Calculated properties

[DFT (PBEsol)] La2NiN2 [I4/mmm], O atom occupying a N lattice site, 1-in-10 replacement (remark: doubtful: the average over energy may be far from the value at the Fermi level itself, and can even change the other way): density of states within about 0.4 eV of the Fermi energy = 0.310 states/eV per atom
[hybrid DFT (HSE06)] Na2Li2SrP2 (11-20) surface [R-3m], 11.1 Å thin film: calculated lowest direct bandgap = 1.538 eV
[MS-B86bl] Cr2Se2ClI [Pmm2], sheet, 2 layers (remark: doubtful): ionization energy = 6.14 eV
[HSE06+D3] As2Se3 [P-3m1]: average electron effective mass = 0.14 m_0; vs experimental value: As2Se3 (phase not stated): electron mass 0.36 m_e
[vdW-DF3-opt2] Hf2NiCu3Al2 [P3m1], W atom occupying a Hf lattice site (14-fold site), 1-in-8 replacement: density of states within about 0.4 eV of the Fermi energy = 0.430 states/eV per atom
[DFT (r2SCAN)] Na4GaI5 [C2/m]: mean atomic volume = 34.3 Å^3/atom
[PBEsol+D3(BJ)] CdCl2 [R-3m], nanosheet, layer count 1: average electron effective mass = 1.34 m_0
[HISS] CaTl3 [Pm-3m]: calculated band gap E_g = 0.00 eV; vs experimental value: band gap 0 eV (a metal, no gap)
[r2SCAN+rVV10] Rb2LiRhBr6 (10-10) surface [P-3m1], 6.3 Å thin film: specific surface energy = 0.19 J m⁻²
[DFT (r2SCAN)] MgNiP [P4/nmm]: E_form = -0.64 eV atom⁻¹
[hybrid DFT (HSE06)] TaIr [Pmma], (100) surface, 13.7 Å film (remark: doubtful: it includes the strain energy of another functional's geometry): specific surface energy = 2.37 J m⁻²
[hybrid DFT (HSE06)] WRuGe2 [Fm-3m]: density of states within about 0.4 eV of the Fermi energy = 0.949 states/eV per atom